Relaxed structures from a DFT study of the reaction O-ZnMe* + H2O → O-Zn(OH)* + CH4 (co-reactant's ligand exchange; following O-H* + ZnMe2 → O-ZnMe* + CH4; the grafted Zn is bonded to one O and two OH of the surface) on hydroxylated β-Ga2O3(010), with 5.8 terminal OH and 5.8 bridging OH per nm²

They can include metastable forms and reference structures, such as a clean host or a free molecule. Learned potentials proposed many of the starting structures, and made any amorphous part.

A slab (Ga48H32O89Zn), relaxed in r2SCAN+rVV10 with the first 64 atoms held:
170
Lattice="11.595 0 0 -2.9132 11.8541 0 0 0 27.5" pbc="T T F"
H 0.086 2.013 6
H 5.876 2.017 6.003
H 3.481 5.823 6.08
H 9.279 5.826 6.08
H 0.776 6.104 6.14
H 6.575 6.106 6.142
H 3.143 9.469 6.338
H 8.938 9.467 6.337
O 2.661 6.245 6.365
O 8.458 6.245 6.366
O -0.102 5.953 6.536
O 5.697 5.956 6.537
O 2.764 10.25 6.752
O 8.56 10.249 6.751
O -0.211 1.915 6.909
O 5.583 1.913 6.912
H -0.789 7.461 7.334
H 5.008 7.463 7.335
H 4.661 0.448 7.402
H 10.461 0.448 7.402
H -1.98 11.414 7.382
H 3.818 11.414 7.382
H 4.384 3.201 7.571
H 10.173 3.206 7.567
Ga 0.117 4.928 8.009
Ga 5.914 4.929 8.009
Ga 2.827 6.977 7.999
Ga 8.624 6.977 8
O 1.466 0.061 8.066
O 7.263 0.061 8.067
O -1.32 7.886 8.054
O 4.477 7.888 8.054
O 1.3 11.826 8.139
O 7.098 11.827 8.137
O 1.547 3.789 8.156
O 7.344 3.789 8.156
O 4.306 3.982 8.152
O 10.102 3.982 8.155
O 1.374 8.075 8.207
O 7.172 8.075 8.207
Ga 1.709 9.922 8.244
Ga 7.506 9.922 8.243
Ga 1.116 1.959 8.26
Ga 6.912 1.959 8.261
Ga 2.921 4.041 9.534
Ga 8.717 4.042 9.535
Ga 4.236 1.048 9.645
Ga 10.034 1.049 9.644
O 2.686 2.036 9.598
O 8.483 2.036 9.598
O 0.06 5.902 9.586
O 5.857 5.903 9.587
O 2.857 5.961 9.554
O 8.654 5.961 9.555
Ga -0.029 7.827 9.558
Ga 5.768 7.827 9.558
O 0.17 9.835 9.603
O 5.967 9.835 9.604
Ga -1.381 10.825 9.586
Ga 4.416 10.825 9.586
O 2.834 9.941 9.747
O 8.632 9.941 9.747
O 0.026 1.931 9.768
O 5.823 1.93 9.769
O 4.14 3.971 11.046
Ga 5.764 4.816 11.043
O -1.284 7.87 11.048
O 4.5 7.902 11.041
O 7.341 3.838 11.135
O 1.534 3.857 11.139
O 9.941 3.983 11.072
Ga -0.048 4.855 11.094
Ga 2.904 7.006 11.068
Ga 8.696 6.999 11.072
O 1.332 8.009 11.143
O 7.13 8.014 11.13
O -1.402 11.823 11.148
O 4.272 0.05 11.192
O 10.082 0.045 11.182
Ga 1.322 1.876 11.219
Ga 7.134 1.872 11.219
Ga 1.552 9.992 11.213
Ga 7.348 9.989 11.207
O 4.397 11.812 11.156
O 5.817 5.901 12.517
Ga 8.8 4.038 12.628
Ga 2.958 4.058 12.553
O 0.045 5.882 12.622
O 2.832 5.983 12.603
O 8.61 5.959 12.585
Ga -0.112 7.804 12.575
Ga 5.676 7.815 12.558
O 5.902 9.806 12.64
Ga 4.354 1.073 12.731
Ga 10.157 1.052 12.726
O 8.584 2.039 12.65
O 2.763 2.056 12.656
O 0.106 9.804 12.652
O 2.709 9.936 12.745
O 8.521 9.951 12.732
Ga -1.462 10.811 12.692
Ga 4.325 10.802 12.706
O 0.162 1.943 12.757
O 5.981 1.906 12.751
O 4.248 3.954 13.982
Ga 5.857 4.823 13.998
O -1.397 7.876 14.018
O 7.425 3.882 14.146
O 10.004 4.036 14.129
Ga 2.836 7.021 14.121
Ga 8.63 6.955 14.117
O 4.407 7.927 14.064
O 7.094 7.981 14.102
Ga 1.43 1.911 14.237
Ga 7.269 1.869 14.238
O 1.606 3.914 14.193
Ga 0.01 4.878 14.174
O 1.251 7.956 14.176
Ga 1.45 9.966 14.232
Ga 7.262 9.963 14.214
O -1.392 11.837 14.234
O 4.307 0.049 14.27
O 10.107 0.025 14.252
O 4.392 11.789 14.269
O 5.753 5.925 15.392
Ga 3.174 4.011 15.496
Ga 5.68 7.781 15.481
Ga -0.303 7.851 15.547
O 5.884 2.036 15.642
O 8.633 2.12 15.601
O 2.828 2.168 15.644
O 2.826 5.917 15.645
O 0.067 9.717 15.616
O 5.885 9.654 15.614
Ga 8.799 4.041 15.726
O 0.066 5.961 15.687
O 8.581 6.009 15.696
O 2.77 9.836 15.73
Ga 10.066 1.039 15.807
Ga 4.295 1.068 15.812
O 0.134 1.949 15.772
O 8.567 9.9 15.758
Ga 4.426 10.746 15.803
Ga -1.383 10.819 15.775
H 6.304 2.439 16.423
H -0.49 5.469 16.372
H 3.316 6.276 16.397
H 9.15 6.499 16.361
H 8.009 10.351 16.441
H 0.699 1.538 16.464
H 2.246 10.177 16.481
H -0.826 3.514 17.005
O 10.156 4.258 17.014
O -1.411 7.637 17.023
O 4.152 4.226 17.148
O 7.296 4.021 17.188
Zn 5.876 5.305 17.169
H -1.945 8.419 17.193
O 4.467 0.112 17.338
O 5.404 7.288 17.349
O -1.376 11.848 17.281
O 7.326 11.83 17.274
O 4.553 11.5 17.436
H 4.057 3.477 17.745
H 6.439 11.693 17.654
H 0.676 11.811 17.718
H 3.699 11.827 17.746
H -2.206 11.724 17.765
H 7.826 3.9 17.983
H 5.492 7.948 18.043

A slab (Ga48H32O89Zn), relaxed in r2SCAN+rVV10 with the first 64 atoms held:
170
Lattice="11.595 0 0 -2.9132 11.8541 0 0 0 27.5" pbc="T T F"
H 0.086 2.013 6
H 5.876 2.017 6.003
H 3.481 5.823 6.08
H 9.279 5.826 6.08
H 0.776 6.104 6.14
H 6.575 6.106 6.142
H 3.143 9.469 6.338
H 8.938 9.467 6.337
O 2.661 6.245 6.366
O 8.458 6.245 6.366
O -0.102 5.953 6.536
O 5.697 5.956 6.538
O 2.764 10.25 6.752
O 8.56 10.249 6.75
O -0.211 1.915 6.909
O 5.583 1.913 6.912
H -0.789 7.461 7.334
H 5.008 7.463 7.335
H 4.661 0.448 7.402
H 10.461 0.448 7.402
H -1.98 11.414 7.382
H 3.818 11.414 7.382
H 4.384 3.201 7.571
H 10.173 3.206 7.567
Ga 0.117 4.928 8.009
Ga 5.914 4.929 8.009
Ga 2.827 6.977 7.999
Ga 8.624 6.977 8
O 1.466 0.061 8.066
O 7.262 0.062 8.067
O -1.32 7.886 8.054
O 4.476 7.888 8.054
O 1.3 11.826 8.138
O 7.098 11.827 8.137
O 1.547 3.789 8.156
O 7.344 3.789 8.156
O 4.306 3.982 8.152
O 10.102 3.982 8.155
O 1.374 8.075 8.206
O 7.172 8.075 8.206
Ga 1.709 9.922 8.244
Ga 7.506 9.922 8.244
Ga 1.116 1.959 8.26
Ga 6.912 1.959 8.261
Ga 2.921 4.041 9.534
Ga 8.717 4.042 9.535
Ga 4.236 1.048 9.644
Ga 10.034 1.049 9.644
O 2.686 2.036 9.598
O 8.483 2.036 9.598
O 0.06 5.902 9.586
O 5.857 5.903 9.587
O 2.857 5.961 9.554
O 8.654 5.961 9.554
Ga -0.03 7.827 9.558
Ga 5.768 7.827 9.558
O 0.17 9.834 9.603
O 5.967 9.835 9.604
Ga -1.381 10.825 9.586
Ga 4.416 10.825 9.586
O 2.834 9.941 9.747
O 8.632 9.941 9.747
O 0.026 1.931 9.768
O 5.823 1.93 9.769
O 4.141 3.967 11.048
Ga 5.761 4.817 11.041
O -1.288 7.867 11.046
O 4.499 7.9 11.043
O 7.339 3.841 11.135
O 1.538 3.853 11.14
O 9.937 3.985 11.075
Ga -0.046 4.843 11.08
Ga 2.905 6.998 11.075
Ga 8.693 6.996 11.075
O 1.332 8.004 11.14
O 7.13 8.017 11.133
O 4.398 11.818 11.149
O 4.274 0.047 11.187
O 10.079 0.047 11.185
Ga 1.322 1.873 11.225
Ga 7.134 1.875 11.219
Ga 1.549 9.989 11.207
Ga 7.356 9.991 11.212
O -1.399 11.82 11.155
O 5.815 5.908 12.511
Ga 2.966 4.041 12.562
Ga 8.793 4.042 12.63
O 0.05 5.879 12.599
O 2.843 5.969 12.611
O 8.602 5.964 12.597
Ga -0.113 7.801 12.567
Ga 5.676 7.822 12.562
O 0.101 9.8 12.643
O 5.904 9.804 12.644
Ga 4.35 1.068 12.726
Ga 10.159 1.059 12.728
O 8.582 2.047 12.654
O 2.762 2.051 12.663
O 2.715 9.929 12.732
O 8.524 9.956 12.738
Ga -1.461 10.822 12.711
Ga 4.328 10.801 12.691
O 0.167 1.941 12.756
O 5.972 1.912 12.75
O 4.273 3.933 13.99
Ga 5.864 4.836 13.99
O -1.383 7.862 14.024
O 7.419 3.881 14.146
O 9.998 4.056 14.133
Ga 0.023 4.869 14.134
Ga 2.85 7.004 14.13
Ga 8.633 6.963 14.13
O 4.415 7.923 14.075
O 7.099 7.993 14.12
O 4.282 0.024 14.245
Ga 7.245 1.886 14.234
O 1.62 3.909 14.205
O 1.269 7.945 14.157
Ga 1.451 9.95 14.211
Ga 7.265 9.975 14.225
O 4.39 11.796 14.242
O 10.088 0.029 14.251
Ga 1.418 1.905 14.275
O -1.418 11.838 14.268
O 5.789 5.934 15.386
Ga 3.209 3.999 15.51
Ga -0.268 7.849 15.537
Ga 5.688 7.788 15.496
O 8.588 2.127 15.624
O 0.13 5.965 15.631
O 0.073 9.704 15.584
O 5.865 9.669 15.642
O 5.915 1.919 15.743
O 0.062 1.966 15.687
O 2.843 2.164 15.654
Ga 8.828 4.041 15.737
O 2.869 5.906 15.665
O 8.634 6.015 15.715
O 2.764 9.824 15.732
O 8.554 9.903 15.741
Ga 4.265 1.014 15.806
Ga 10.036 1.045 15.803
Ga -1.383 10.797 15.802
Ga 4.402 10.754 15.771
H -0.093 2.795 16.195
H -0.349 5.464 16.341
H 6.476 1.475 16.417
H 3.407 6.261 16.387
H 9.187 6.513 16.382
H 2.215 10.2 16.452
H 8.019 10.315 16.459
O 10.397 4.048 16.848
O 4.219 4.208 17.148
Zn 5.95 5.255 17.135
O -1.284 7.579 17.065
O 4.432 0.018 17.313
O 7.521 4.166 17.281
O 4.36 11.785 17.28
O 7.289 11.849 17.273
O 5.439 7.265 17.353
O -1.216 11.508 17.449
H 7.323 3.259 17.537
H -1.619 8.383 17.473
H 0.91 0.147 17.709
H 4.188 3.412 17.688
H 0.622 11.706 17.663
H 3.503 11.674 17.72
H 6.417 11.727 17.677
H 10.17 4.082 17.781
H 5.546 7.914 18.054

A slab (Ga48H32O89Zn), relaxed in r2SCAN+rVV10 with the first 64 atoms held:
170
Lattice="11.595 0 0 -2.9132 11.8541 0 0 0 27.5" pbc="T T F"
H 0.086 2.013 6
H 5.876 2.017 6.003
H 3.481 5.823 6.08
H 9.279 5.826 6.08
H 0.776 6.104 6.14
H 6.575 6.106 6.142
H 3.143 9.469 6.338
H 8.938 9.467 6.337
O 2.661 6.245 6.366
O 8.458 6.245 6.366
O -0.102 5.953 6.536
O 5.697 5.956 6.538
O 2.764 10.25 6.752
O 8.56 10.249 6.75
O -0.211 1.915 6.909
O 5.583 1.913 6.912
H -0.789 7.461 7.334
H 5.008 7.463 7.335
H 4.661 0.448 7.402
H 10.461 0.448 7.402
H -1.98 11.414 7.382
H 3.818 11.414 7.382
H 4.384 3.201 7.571
H 10.173 3.206 7.567
Ga 0.117 4.928 8.009
Ga 5.914 4.929 8.009
Ga 2.827 6.977 7.999
Ga 8.624 6.977 8
O 1.466 0.061 8.066
O 7.262 0.062 8.067
O -1.32 7.886 8.054
O 4.476 7.888 8.054
O 1.3 11.826 8.138
O 7.098 11.827 8.137
O 1.547 3.789 8.156
O 7.344 3.789 8.156
O 4.306 3.982 8.152
O 10.102 3.982 8.155
O 1.374 8.075 8.206
O 7.172 8.075 8.206
Ga 1.709 9.922 8.244
Ga 7.506 9.922 8.244
Ga 1.116 1.959 8.26
Ga 6.912 1.959 8.261
Ga 2.921 4.041 9.534
Ga 8.717 4.042 9.535
Ga 4.236 1.048 9.644
Ga 10.034 1.049 9.644
O 2.686 2.036 9.598
O 8.483 2.036 9.598
O 0.06 5.902 9.586
O 5.857 5.903 9.587
O 2.857 5.961 9.554
O 8.654 5.961 9.554
Ga -0.03 7.827 9.558
Ga 5.768 7.827 9.558
O 0.17 9.834 9.603
O 5.967 9.835 9.604
Ga -1.381 10.825 9.586
Ga 4.416 10.825 9.586
O 2.834 9.941 9.747
O 8.632 9.941 9.747
O 0.026 1.931 9.768
O 5.823 1.93 9.769
O 9.95 3.978 11.047
O -1.289 7.88 11.041
O 4.508 7.889 11.05
O 1.542 3.847 11.139
O 7.338 3.845 11.127
O 4.151 3.973 11.051
Ga -0.034 4.84 11.072
Ga 5.761 4.843 11.072
Ga 2.905 7.004 11.07
Ga 8.694 7.008 11.07
O 1.333 8.014 11.141
O 7.129 8.018 11.146
O 4.274 0.045 11.185
O 10.071 0.045 11.184
Ga 1.325 1.871 11.222
Ga 7.128 1.868 11.211
Ga 1.548 9.99 11.209
Ga 7.35 9.988 11.219
O -1.398 11.817 11.155
O 4.392 11.813 11.154
O 8.575 2.05 12.649
Ga 2.988 4.041 12.569
Ga 8.778 4.045 12.555
O 0.059 5.902 12.575
O 5.835 5.9 12.568
O 2.84 5.965 12.592
O 8.614 5.96 12.584
Ga -0.123 7.819 12.567
Ga 5.663 7.819 12.6
Ga 4.347 1.061 12.724
Ga 10.151 1.053 12.728
O 0.171 1.908 12.748
O 5.962 1.92 12.739
O 2.77 2.051 12.663
O 0.088 9.81 12.653
O 5.898 9.81 12.654
O 2.699 9.946 12.746
Ga -1.476 10.831 12.719
Ga 4.32 10.799 12.7
O 8.507 9.969 12.756
O 4.288 3.938 14.018
O 10.093 4 13.998
O -1.423 7.849 14.007
O 7.434 3.898 14.133
Ga 0.083 4.899 14.098
Ga 5.861 4.881 14.098
Ga 2.845 7.013 14.108
Ga 8.588 6.954 14.128
O 4.414 7.919 14.069
Ga 7.216 1.897 14.215
O 1.618 3.882 14.166
O 1.246 7.954 14.16
O 7.072 7.986 14.161
Ga 1.427 9.954 14.226
Ga 7.237 9.965 14.244
O 4.372 11.82 14.244
O 4.27 0.044 14.26
O 10.064 0.036 14.263
Ga 1.419 1.909 14.263
O -1.417 11.847 14.278
Ga 3.203 4.033 15.526
Ga 8.98 3.994 15.489
O 5.717 5.932 15.523
Ga -0.336 7.852 15.53
O 8.568 2.159 15.625
O 2.726 5.854 15.574
O 0.052 5.958 15.623
Ga 5.633 7.816 15.623
O 0.03 9.696 15.594
O 0.048 1.952 15.68
O 5.896 2 15.73
O 2.835 2.204 15.684
O 8.6 5.866 15.651
O 5.834 9.699 15.65
Ga 10.011 1.039 15.815
Ga 4.261 1.056 15.805
O 2.71 9.906 15.755
O 8.534 9.933 15.769
Ga -1.4 10.819 15.822
Ga 4.373 10.781 15.778
H -0.04 2.754 16.23
H -0.427 5.469 16.333
H 3.108 6.431 16.302
H 6.467 1.657 16.446
H 9.087 6.388 16.356
H 2.166 10.342 16.45
H 7.992 10.336 16.486
O 10.297 4.032 16.857
O 4.055 7.468 16.926
O -1.442 7.538 16.992
O 10.163 0.03 17.308
O 4.434 0.057 17.312
O 4.117 4.314 17.265
H -1.958 8.299 17.274
O 4.375 11.779 17.306
Zn 5.286 5.864 17.387
O 6.63 7.295 17.434
O -1.203 11.566 17.449
H 3.726 8.175 17.486
H 0.936 0.225 17.708
H 3.499 11.743 17.72
H 0.622 11.757 17.664
H 6.367 11.758 17.689
H 4.276 3.507 17.762
H 9.992 4.019 17.768
H 6.52 7.974 18.108
